Calculated properties

r²SCAN+rVV10 gives one Ar atom on free-standing graphene with a divacancy whose 4 rim atoms each carry one H a ΔZPE at the permeation transition state relative to the gas phase of 0.041 eV.
PBEsol ΔSCF on r²SCAN+rVV10 geometries gives a surface Zr atom (bonded to 6 O, and to Cl of the adsorbate; 1.6 Å below the adsorbate-free surface's top heavy atom; one of 2 alike) beside intact adsorbed BCl3 on hydroxylated monoclinic ZrO2 (-111) facet with 4.5 μ-OH groups per nm² (coverage 0.75 per nm²) (remark: its lab check passed, but had no case like this; a bond of the surface opens; less sure for a transition metal in a compound) a Zr 3d5/2 relative binding energy (substrate line set to zero) of 0.19 eV.
RPBE at r²SCAN's lattice gives interstitial O next to interstitial O in HfZrO4 in Pc (polar orthorhombic phase, Hf and Zr in alternate (001) planes, charge 0, at a 3-fold site of O, C1 symmetry) (remark: the structure may be metastable in r2SCAN) an oxygen–oxygen bond distance (shortest in the defect centre) of 1.466 Å and a 2nd shortest O-O bond at the defect site of 1.469 Å.
r2SCAN predicts that a C vacancy (V_C) near the interface of SiO2 with the polar basal faces of 4H-SiC (3.1 Å into the 4H-SiC from interface 2, the C face, (000-1), of 4H-SiC against SiO2, at a site bonded to 4 Si) (remark: one site in one model; involves a charge that breaks a bond of the interface's own; the same calculation in HSE06 missed its lab check) has a thermodynamic transition level ε(-1/-2) relative to the 4H-SiC valence band maximum of 2.45 eV.
HISS predicts that an O vacancy near the SiO2/Al0.25Ga0.75N interface, polar faces of Al0.25Ga0.75N (4.7 Å into the amorphous SiO2 from interface 2, the N face, (000-1), of Al0.25Ga0.75N against SiO2, at a site bonded to 2 Si) (remark: one site in one model; its rebonding leaves an atom further out short of a bond; the same calculation in HSE06 missed its lab check) has a defect transition level (+2/0) above E_V of Al0.25Ga0.75N of 1.89 eV.
r²SCAN with HSE06 band edges gives sulfur incorporated on the oxygen sublattice in cubic dysprosium sesquioxide (remark: the host's gap may be too narrow; 4f levels left out) a (+2/0) transition level above the valence band of 1.68 eV and a (+2/0) transition level below the conduction band of 3.77 eV.
r2SCAN predicts that a Ga atom (bonded to 5 O; 3.46 Å from the defect) at interstitial H (charge -1; as a hydroxyl; nearest metals Zn at 2.6 Å, In at 2.8 Å, Ga at 2.8 Å, In at 2.8 Å and Zn at 2.9 Å) in amorphous In-Ga-Zn oxide (In:Ga:Zn = 3:1:2) (remark: such values missed their lab check; a learned potential made the glass; it may ionize in a larger cell; metals trap two of the electrons, and in HSE06 such forms are almost never as stable as charge +1) has a nuclear quadrupole coupling constant C_Q of ⁷¹Ga of -6.9 MHz and an electric-field-gradient (EFG) asymmetry η of 0.72.
PBEsol predicts that polar orthorhombic (Pca21) Hf0.75Zr0.25O2 with Ca on 6.25% of the cation sites and compensating vacancies on 3.12% of the O sites (stress-free, one quasi-random Hf23Zr7Ca2O62 cell, uniform polarization reversal with oxygen crossing the cation planes, through Pbcm) (remark: the same calculation in r2SCAN+rVV10 missed its lab check; real films switch at far lower fields) has a theoretical intrinsic coercivity from the steepest slope of the polarization-reversal path, forward of 18.8 MV/cm and a backward-switching intrinsic E_c, from the steepest gradient of the energy–polarization path of 18.8 MV/cm.
rev-vdW-DF2 predicts that *Al(CH2CHCH2)Cl2 → *AlCl2 + *CH2CHCH2 on the Al-terminated (100) facet of NiAl (remark: this method puts whole depositions too far uphill) has a reaction energy relative to isolated adsorbed species, without coadsorbate interactions of -0.35 eV.
optB86b-vdW on r²SCAN geometries predicts that dissolved Pd in ZrSi2 (zirconium disilicide) in Cmcm (rich limits set by the pure elements or spontaneous vacancies, ignoring other compounds) (remark: the same calculation in r2SCAN missed its lab check) has an activation energy for Zr-vacancy-mediated diffusion at equilibrium under Zr-rich conditions, referenced to the most stable site of 11.11 eV, an activation energy for Si-vacancy-mediated diffusion at equilibrium under Zr-rich conditions, referenced to the most stable site of 1.59 eV, an activation energy for Zr-vacancy-mediated diffusion at equilibrium under Si-rich conditions, referenced to the most stable site of 6.09 eV and an activation energy for Si-vacancy-mediated diffusion at equilibrium under Si-rich conditions, referenced to the most stable site of 2.59 eV.
HSE06-D3(BJ)//r²SCAN+rVV10 gives the reaction O-SiH3* + H2Se → O-SiH2(SeH)* + H2 (co-reactant's ligand exchange; following O-H* + SiH3(NiPr2) → O-SiH3* + HNiPr2; the grafted Si is bonded to one O of the surface) on hydroxylated α-cristobalite SiO2(101) (single silanols, 4.9 OH/nm²) (1.63 nm² cell) a theoretical initial band gap E_g of the thin slab with its surface states of 7.51 eV, an energy of the slab's highest occupied state with respect to vacuum prior to reaction of -8.85 eV, a slab LUMO energy relative to vacuum before the reaction step of -1.34 eV, a theoretical E_gap (thin slab, incl. surface states, TS) of 5.04 eV, a theoretical band gap of the thin slab after the reaction step (surface states included, any gas-phase product removed) of 5.93 eV and a top of the slab's occupied states referenced to vacuum after the step once any gaseous product has left of -7.25 eV.
r2SCAN predicts that a palladium interstitial in hafnon (hafnium(IV) silicate) has a nearest-neighbour Pd–O distance, charge state +4 of 1.97 Å, a nearest-neighbour Pd–O distance, charge state +3 of 1.96 Å, a nearest-neighbour Pd–O distance, charge state +1 of 2.04 Å, a nearest-neighbour Pd–O distance, charge state 0 of 2.06 Å, a nearest-neighbour Pd–Si distance, charge state -2 of 2.21 Å and a nearest-neighbour Pd–Si distance, charge state -4 of 2.32 Å.
LC-ωPBE-D3(BJ)/SMD//B3LYP-D4 predicts that the cleavage of the W–O bond by H2O2 (O–O bond retained) in water for the WO2(OH)-OWO2OH cluster model of WO3 (3 further explicit waters, etchant at 1 mol/L, a path on which the metal first binds the new group) (remark: this method missed its lab check; includes the metal's uptake of water; the metal may hold too few waters; forms with a further bridge, which can be much lower, were left out) has a relative Gibbs energy of IM3 (bond unbroken, new non-aqua ligand on the metal center, separated reactants = 0, 25 °C) of -52.0 kJ/mol, a TS4 Gibbs energy ΔG referenced to the separate reactants at 25 °C (transfer of hydrogen) of 3.3 kJ/mol, a fourth-intermediate Gibbs energy measured from the separated reactants, with the bond whole and a new group other than water on the metal, 25 °C of -34.8 kJ/mol, a ΔG of TS5 (W–O cleavage) vs. separated reactants at 25 °C of -11.4 kJ/mol and a G(product complex) − G(separated reactants) at 25 °C of -22.9 kJ/mol.
r²SCAN+rVV10 predicts that the reaction Si-O + CH3OH → Si-OCH3 + H-O of one molecule with one Si-O bond in Si2N2O glass (at one 1.61 Å bond picked as typical, with the attacked Si bonded to 3 O and 1 N, and the leaving O to 2 Si at an angle of 114° to the bond, at the transition state) (remark: a learned potential made the glass; the attacked bond doesn't fully break) has an imaginary frequency (rest of the glass fixed) of 826 cm-1, a distance between the attacked Si and the leaving O of 1.76 Å, a distance between the attacked Si and the O of the molecule of 1.81 Å, a d(O_molecule–H_transferred) of 1.36 Å and a d(O_leaving–H_transferred) of 1.11 Å.
HISS + one-dimensional multiphonon theory with HSE06 coupling gives the hydrogen–hydrogen complex (H_i–H_i) in beta-trisilicon tetranitride (net spin 0 μB at charge +2 and 1 μB at charge +1) (remark: one charge is never the lowest (negative U); the pair isn't bound at some charges; one vibration describes it poorly; from an extrapolated curve; other routes probably dominate; such values missed their lab check badly, and real capture can be far faster) a direct MPE electron capture cross section at 300 K (initial charge +2) of 5.5e-15 cm².
PBE0-D3(BJ)/SMD//B3LYP-D4 gives the rupture of the Si–N linkage upon HF2⁻ attack on Si(OH)3–NHSiH3 (a molecular model of silicon nitride) in aqueous media (2 further explicit waters, etchant at 1 mol/L, associative path) (remark: this method missed its lab check) a G(product complex) − G(separated reactants) at 25 °C of -30.2 kJ/mol.
B2GP-PLYP-D3(BJ)//ωB97X-D3(BJ) predicts that gaseous Hf(NMe2)3(SMe) (name: tris(dimethylamido)(methanethiolato)hafnium) (remark: not checked against measurements) has a vertical ionization energy of 7.86 eV and an adiabatic ionisation potential (AIP) of 7.20 eV.
optB86b-vdW on r²SCAN geometries predicts that dissolved Pd in TiSi (titanium monosilicide) in Pnma (rich limits set by the pure elements or spontaneous vacancies, ignoring other compounds) (remark: the same calculation in r2SCAN missed its lab check) has an activation energy for Ti-vacancy-mediated diffusion at equilibrium under Ti-rich conditions, referenced to the most stable site of 8.27 eV and an activation energy for Ti-vacancy-mediated diffusion at equilibrium under Si-rich conditions, referenced to the most stable site of 4.47 eV.
optB88-vdW//rev-vdW-DF2 predicts that the reaction Hf(NH3)I3* → Hf(NH2)I3* + H* on Hf/N-terminated HfN(100) (remark: the same calculation in rev-vdW-DF2 missed its lab check; the barrier may be too low, as DFT didn't follow the whole path) has a forward barrier E_a,fwd, referenced to the adsorbed reactant of 0.38 eV.
LDA gives layered hexagonal AlN alloyed with Mg and Si (8.33% and 8.33% of the cation sublattice, respectively), flat layers imposed (clamped to the wurtzite phase's (0001) plane at -3% biaxial strain, one quasi-random Al40Mg4Si4N48 cell) (remark: not checked against measurements) an energy relative to the wurtzite film of 644.5 meV per formula unit.
r2SCAN gives P21/c monoclinic Hf0.5Zr0.5O2 with cation-site Sc (3.12%) and anion-site H (1.56%) (stress-free, one quasi-random Zr16Hf15ScO63H cell) (remark: not checked against measurements) an average ion-clamped dielectric constant ε_∞ of 4.70.
r2SCAN gives an In atom (bonded to 6 O; 3.99 Å from the defect) at an O vacancy (charge 0; the missing O was bonded to 1 Ga and 3 Zn; nearest metals Ga at 1.6 Å, Zn at 1.7 Å, Zn at 1.9 Å, Zn at 2.4 Å and Zn at 3.4 Å) in amorphous mixed oxide of indium, gallium and zinc in the atomic proportions 2:1:3 (remark: such values missed their lab check, which had only other elements; a learned potential made the glass) a ¹¹⁵In quadrupolar coupling constant C_Q of 207 MHz and an electric-field-gradient (EFG) asymmetry η of 0.14.
harmonic transition-state theory on r²SCAN+rVV10//rev-vdW-DF2 predicts that Si2Cl6* dissociation into SiCl2SiCl3* and Cl* on Si-terminated NbSi2(10-12) with 13.7 preadsorbed F atoms per nm² (1.53 nm² cell) (remark: the same calculation in rev-vdW-DF2 missed its lab check on clean surfaces' barriers; the surface itself rearranges; may include a further rebuilding of the surface; may be too fast, as any rise to the separated fragments isn't counted) has a log10 of the rate constant of the forward reaction in s⁻¹ at 200 °C of -12.0, a log10 of the rate constant of the forward reaction in s⁻¹ at 300 °C of -7.8, a log10 of the rate constant of the forward reaction in s⁻¹ at 400 °C of -4.9 and a log₁₀ of the reaction probability per gas-surface collision at 300 °C, without blocking by the layer of -20.1.
r2SCAN predicts that an O atom (bonded to 1 In, 1 Ga and 2 Zn; 3.12 Å from the defect) at an O vacancy holding one H (charge +1; as H on metal; the missing O was bonded to 3 In and 1 Zn; nearest metals In at 2.2 Å, In at 2.5 Å, Zn at 2.5 Å, In at 2.5 Å and In at 3.0 Å) in amorphous mixed oxide of indium, gallium and zinc in the atomic proportions 1:3:6 (remark: such values missed their lab check; a learned potential made the glass) has a nuclear quadrupole coupling constant C_Q of ¹⁷O of 1.85 MHz and an electric-field-gradient (EFG) asymmetry η of 0.14.